First-principles data

Task: estimate the r²SCAN result for TaNbWMo$_{3}$ (space group P2$_{1}$/m, monoclinic).
Answer: real part ε$_{1}$ of the complex permittivity for 633 nm light -3.0 and absorptive part ε$_{2}$ of the complex permittivity for 633 nm light 27